| Crystal | Space group | System | Theory | Remark | Result |
|---|---|---|---|---|---|
| clean W(110) | - | reaction HfCp2Me2 → Hf(C5H5)2Me* + Me* (HfCp2Me2 = bis(cyclopentadienyl)dimethylhafnium) at a full inhibitor layer of acetylacetone (enol) (bound by Hacac → C5H7O2* + ½ H2; 2.7 per nm²), cell footprint 1.48 nm² | r²SCAN+rVV10 | not checked against measurements; from a constrained structure, not a true saddle; the inhibitors move aside, over an unknown barrier | ΔE‡ relative to the separated reactants 2.07 eV; surface reaction barrier starting from the adsorbed state 2.76 eV; ΔE‡ shift of the TS level by the inhibitor (inhibited − uninhibited, best site on each) 4.47 eV |
| amorphous WO₃ with 4.1 × 10¹⁴ OH/cm² (model of W native oxide) | - | reaction O-H* + MoO2(acac)2 → O-MoO(OH)(acac)2* (MoO2(acac)2 = bis(acetylacetonato)dioxomolybdenum), 1.46 nm² supercell, gas pressure 10 Pa | transition-state theory on HSE06-D3(BJ)//r²SCAN+rVV10 | r2SCAN+rVV10 missed its lab check on sticking probabilities; a lower path may exist; one patch of a glass that a learned potential made; the product can fall back, so it assumes a further step that takes 1 s; with estimated vibrations | log10 of net reaction events per site per second at 150 °C, disregarding competing reactions -10.8; log10 of net reaction events per site per second at 250 °C, disregarding competing reactions -11.1; log10 of net reaction events per site per second at 350 °C, disregarding competing reactions -12.1; log10 of net reaction events per site per second at 450 °C, disregarding competing reactions -12.9 |
| bare W(110) surface versus an amorphous Si₃N₄ surface with 4.3 NH₂ per nm² and 4.3 NH per nm² | - | initial uptake of SiH3(NSi2H6) after the inhibitor (dimethylamino)trimethylsilane (100 Pa; a layer with a one-molecule gap in each cell wherever it stays), precursor partial pressure 10 Pa | transition-state theory on r²SCAN+rVV10 (no better than guessing on published processes) | this method missed its lab check on sticking probabilities; first steps on ideal surfaces, not a film's selectivity; one patch of a glass that a learned potential made; the slab has a lower form; this approach missed its lab check on selectivity; uptake on Si3N4 may be too low; uptake on W(110) may be too high | log10(R_W(110)/R_Si₃N₄) for uptake at 150 °C 9.0; log10(R_W(110)/R_Si₃N₄) for uptake at 250 °C 8.3; log10(R_W(110)/R_Si₃N₄) for uptake at 350 °C 7.8 |
| CO adlayer on the Ni-terminated δ-Ni₂Si(100) surface (lattice parameters b < a < c) | - | 1.05 nm² of surface per periodic cell | rev-vdW-DF2 | - | work function for an areal density of 1.0 adsorbates per nm² 5.13 eV; mean net charge per adsorbate from Bader analysis, coverage 1.0 per nm² -0.18 e; work function for an areal density of 3.8 adsorbates per nm² 5.56 eV; mean net charge per adsorbate from Bader analysis, coverage 3.8 per nm² -0.16 e; work function for an areal density of 5.7 adsorbates per nm² 5.70 eV; mean net charge per adsorbate from Bader analysis, coverage 5.7 per nm² -0.16 e |
| the gas-phase dissociative ionization e⁻ + WF4(OH) → WF3(OH)⁺ + F + 2 e⁻ | - | - | r²SCAN-D4//ωB97X-D3(BJ) | not checked against measurements | thermodynamic threshold energy at 0 K 13.09 eV |
| BaMg2Sn2 | P4/nmm | - | r²SCAN | - | cell length a 4.922 Å; unit-cell edge length c 24.282 Å |
| Hf₀.₇₅Zr₀.₂₅O₂:La (Pca2₁, 6.25% cation-site substitution, 1.56% of O sites vacant for charge balance) | - | 0 GPa, Hf₂₃Zr₇La₂O₆₃ quasirandom supercell, single configuration, single domain, 1-axis on the long axis, 3-axis on the polarization vector as defined from cubic fluorite | r²SCAN | not checked against measurements | C11 342 GPa; C22 370 GPa; C33 373 GPa; C23 124 GPa; C13 104 GPa; C12 132 GPa |
| Sr-site-substituted SrTiO₃ in the perovskite structure (1 Ba per 4 f.u.) | - | (001) film at -2% biaxial strain, space group Cmm2, pseudocubic axes a ≤ b | PBEsol | not checked against measurements; for one orientation of the dopants | a-axis length 3.839 Å; cell length b 3.839 Å; cell parameter along the c axis 4.015 Å; V/f.u. 59.18 Å3; mean angle subtended at a shared anion by adjacent octahedral cations 172.4 degrees |
| gas-phase dissociation TiCl(OMe)⁻ → Ti(OMe)⁻ + Cl | - | - | ωB97M-V//ωB97X-D3(BJ) | not checked against measurements | D(0 K) 5.45 eV |
| Nb substituting for W in an isolated 2H-WS₂ monolayer biaxially compressed by 2% | - | - | r²SCAN+rVV10 + SOC | depends on the cell's size; a carrier spreads over the cell; such values missed their lab check | (0/-1) defect level above the top of the valence band 0.46 eV; (0/-1) defect level below the bottom of the conduction band 1.30 eV; vacuum-referenced (0/-1) charge transition level -5.19 eV |
| Si | - | defect pair of an interstitial C atom and a Sn substitutional, charge +1, spin 1/2, about Cs symmetry, nucleus: Si with 1 C at 1.78 Å and 3 Si at 2.31 to 2.65 Å, 1.78 Å from the atom with the most spin | r²SCAN on HSE06 geometries | sensitive to the k-mesh; rough, as it's sensitive to the k-mesh; the isotropic part lacks core polarization | ²⁹Si Fermi contact term 29.8 MHz; ²⁹Si anisotropic HFCC A_aniso (A∥ = A_iso + 2A_aniso) -0.98 MHz |
| coherently strained Cu on Fe(100) | - | - | r²SCAN+rVV10 | this method missed its lab check on wetting | differential formation energy per atom of monolayer 1, unstrained bulk metal reference (wetting if negative) 0.03 eV; layer 2 addition energy per atom, relative to the equilibrium bulk metal -0.02 eV; layer 3 addition energy per atom, relative to the equilibrium bulk metal 0.04 eV; change in surface free energy from the first ML at 0 K, with the metal chemical potential set to the bulk metal 0.06 J/m^2; adsorption energy per atom of the first monolayer, free-atom reference (positive = exothermic) 4.11 eV; energy per film atom to move the first monolayer from on top of the substrate to just below its top layer 0.59 eV |
| baddeleyite-type HfO₂ | - | defect pair of N incorporated on the O sublattice and Mg incorporated on the Hf sublattice, q = +2, 3-coordinate O site, point group C1 | HSE06 at r²SCAN's lattice | - | shortest N–O bond length at the defect 1.302 Å |
| monoclinic ZrO2 | P21/c | Ge on Zr's site next to interstitial O, charge 0, on the O site with 4 Zr at 2.15 to 2.27 Å | r²SCAN | such values missed their lab check, which had only other elements | Zr 3d binding energy shift from the defect-free crystal in the initial-state approximation, for one atom 3.1 Å from the defect centre (lower value of 2 site types at this distance) -0.15 eV; initial-state Zr 3d core-level binding energy shift relative to the pristine crystal for an atom 3.1 Å from the defect center (higher value of 2 inequivalent site types at that distance) -0.03 eV; ΔEB(Zr 3d) w.r.t. perfect bulk (initial-state approx., 1 atom, 3.7 Å from defect center) -0.25 eV; ΔEB(Zr 3d) w.r.t. perfect bulk (initial-state approx., 1 atom, 3.9 Å from defect center) -0.08 eV; ΔEB(Zr 3d) w.r.t. perfect bulk (initial-state approx., 1 atom, 4.0 Å from defect center) 0.08 eV |
| low-density amorphous InGaZnO₄ (mass density 5.24 g/cm³) containing an O_i defect | - | site whose relaxed q = 0 state is a peroxy group, bonds in Å: first O to Ga 1.93 and In 2.28, second O to Zn 1.96 and In 2.22 | HSE06 (relaxed in HSE06) | a learned potential made the glass; not checked against measurements, and a related check on crystals missed; the RPA puts such levels lower in energy; one site in one model | (0/-2) defect level below the bottom of the conduction band 0.92 eV |
| diffusion of the Co vacancy along the coincidence interface of Si-terminated CoSi2(111) with N-terminated wurtzite AlN(000-1) | - | matched at 9:13 surface cells, rotated by 13.9°, AlN strained by 0.7% and 0.7% | RPBE | the same calculation in r2SCAN missed its lab check; an idealized interface | E_seg relative to the same defect in bulk CoSi₂ (negative = bound) -1.18 eV |